First-principles data

With ωB97M-V//r2SCAN+rVV10, we obtain for tetrakis(dimethylamido)hafnium adsorbed on a full inhibitor layer of butanethiol (bound by BuSH → C4H9S* + H*; 0.7 per nm²) on dehydrated amorphous SiO₂ with 1.4 free OH groups per nm² and strained, exposed Si atoms (supercell area of 1.45 nm²) (remark: not checked against measurements; one patch of a glass that a learned potential made; the slab has a lower form) a molecular adsorption energy (negative if bound) of -2.26 eV.
With r2SCAN+rVV10, we obtain for (cyclopentadienyl)tris(dimethylamido)hafnium adsorbed on a full inhibitor layer of diethyl sulfide (bound by Et2S → C2H5S* + C2H5*; 2.5 per nm²) on clean (0001) surface of ruthenium (supercell area of 1.57 nm²) (remark: not checked against measurements) a molecular adsorption energy (negative if bound) of -0.90 eV.
Calculations on dicarbonyl(cyclopentadienyl)(ethyl)ruthenium adsorbed on a full inhibitor layer of acetylacetone (enol) (bound by Hacac + NH2* → C5H7O2* + NH3; 3.4 per nm²), less one molecule per cell, on a-Si₃N₄ surface bearing 4.3 NH₂ groups and 4.3 NH groups per nm² (supercell area of 1.16 nm²) with optB88-vdW//r2SCAN+rVV10 (remark: not checked against measurements; one patch of a glass that a learned potential made; the slab has a lower form) yield a molecular adsorption energy (negative if bound) of -1.14 eV.
With optB88-vdW//r2SCAN+rVV10, we obtain for bis(ethylcyclopentadienyl)ruthenium adsorbed on a full inhibitor layer of (dimethylamino)trimethylsilane (bound by SiMe3(NMe2) + H* → SiC3H9* + C2H7N; 2.7 per nm²) on amorphous Al₂O₃ with 7.2 OH/nm² (supercell area of 1.11 nm²) (remark: not checked against measurements; one patch of a glass that a learned potential made; the slab has a lower form) a molecular adsorption energy (negative if bound) of -1.05 eV.